DFT results

CaI2 in P-3m1 by r²SCAN+rVV10 -> density ρ 4.05 g/cm³, energy relative to the most stable decomposition products -704 meV/atom, cohesive energy (E_coh) 3.56 eV/atom; vs experiment: density 4 g/cm³ (hexagonal), cohesive energy 221.3 kcal/mol
NaAgI2 in P4/mmm by r²SCAN+rVV10 -> density ρ 5.36 g/cm³, cohesive energy (E_coh) 2.65 eV/atom
InSbSeS2 in P3m1 by optB86b-vdW -> density ρ 5.11 g/cm³, energy relative to the most stable decomposition products 40 meV/atom
WAs2Te2 in R3m by r²SCAN+D4 -> density ρ 7.55 g/cm³, energy relative to the most stable decomposition products 20 meV/atom
GeTe in P213 by r²SCAN+rVV10 -> density ρ 6.08 g/cm³, cohesive energy (E_coh) 3.31 eV/atom; vs experiment: GeTe (R3m): density 6.14 g/cm³, cohesive energy 589 kJ/mol (heats of formation)
Li3MgGeP3 in Cm by DFT (r2SCAN) -> density ρ 2.38 g/cm³, energy relative to the most stable decomposition products 46 meV/atom, cohesive energy (E_coh) 3.17 eV/atom
Ba4CuGaN4 in Cmmm by optB86b-vdW -> density ρ 5.63 g/cm³, energy relative to the most stable decomposition products 64 meV/atom, D(EF) 0.33 per eV per atom
Ga4TeSe3 in P3m1 by r²SCAN+D4 -> density ρ 5.11 g/cm³, energy relative to the most stable decomposition products 25 meV/atom
ScZr2C3 in P-3m1 by DFT (r2SCAN) -> density ρ 5.15 g/cm³, energy relative to the most stable decomposition products 211 meV/atom, cohesive energy (E_coh) 7.03 eV/atom, D(EF) 0.19 per eV per atom
In5Ga2N7 in P31 by DFT (r2SCAN) -> density ρ 6.75 g/cm³, energy relative to the most stable decomposition products 39 meV/atom, cohesive energy (E_coh) 3.88 eV/atom
KBa6Ag3Te14 in P63/mcm by r²SCAN+rVV10 -> density ρ 5.95 g/cm³, energy relative to the most stable decomposition products -18 meV/atom, cohesive energy (E_coh) 3.67 eV/atom
Po2Te in P-3m1 by optB86b-vdW -> density ρ 8.57 g/cm³, D(EF) 0.49 per eV per atom
MgMo2O6 in P42/mnm by DFT (r2SCAN) -> density ρ 5.29 g/cm³, energy relative to the most stable decomposition products 55 meV/atom, cohesive energy (E_coh) 5.64 eV/atom
SrMgSn2O6 in R3 by DFT (r2SCAN) -> density ρ 5.82 g/cm³, energy relative to the most stable decomposition products 61 meV/atom, cohesive energy (E_coh) 5.05 eV/atom
MnTe2O5 in Pbcn by r²SCAN+U -> density ρ 5.21 g/cm³, energy relative to the most stable decomposition products 13 meV/atom
PbScS3 in R-3 by DFT (r2SCAN) -> density ρ 4.40 g/cm³, energy relative to the most stable decomposition products 154 meV/atom, cohesive energy (E_coh) 4.36 eV/atom
Ta4Si2C5 in R-3m by DFT (PBEsol) -> density ρ 11.29 g/cm³, energy relative to the most stable decomposition products 211 meV/atom, D(EF) 0.47 per eV per atom
TiSnSi2Se6 in P-31c by r²SCAN+rVV10 -> density ρ 4.67 g/cm³, energy relative to the most stable decomposition products 35 meV/atom, cohesive energy (E_coh) 4.09 eV/atom
NaSr2LuSi2O8 in P21/c by DFT (r2SCAN) -> density ρ 4.95 g/cm³, cohesive energy (E_coh) 6.18 eV/atom
Ni3Ge in I4/mmm by DFT (r2SCAN) -> density ρ 9.35 g/cm³, energy relative to the most stable decomposition products 44 meV/atom, cohesive energy (E_coh) 4.66 eV/atom, D(EF) 0.54 per eV per atom
rhombohedral BaTiO3 by DFT (PBEsol) -> density ρ 6.10 g/cm³, energy relative to the most stable decomposition products -44 meV/atom; vs experiment: BaTiO3 (tetragonal, P4mm): density 6.06 g/cm³ (single crystal, 299 K)
Hf(TeO3)2 in Pa-3 by r²SCAN+rVV10 -> density ρ 5.26 g/cm³, energy relative to the most stable decomposition products 65 meV/atom, cohesive energy (E_coh) 5.19 eV/atom
BaSnGe in P212121 by DFT (r2SCAN) -> density ρ 5.36 g/cm³, energy relative to the most stable decomposition products 44 meV/atom, cohesive energy (E_coh) 3.66 eV/atom
KIn5Te6 in P-3m1 by r²SCAN+rVV10 -> density ρ 6.18 g/cm³, energy relative to the most stable decomposition products 56 meV/atom, cohesive energy (E_coh) 2.96 eV/atom, D(EF) 0.29 per eV per atom